r²SCAN predicts that Cu at the (20-21)[1-210] symmetric tilt grain boundary in hcp Ru (substituting for Ru 2.4 Å from the boundary plane, one solute atom per 0.72 nm²) (remark: this method missed its lab check) has a solute segregation energy, referenced to a substitutional site in bulk Ru (negative values favour segregation) of -0.09 eV.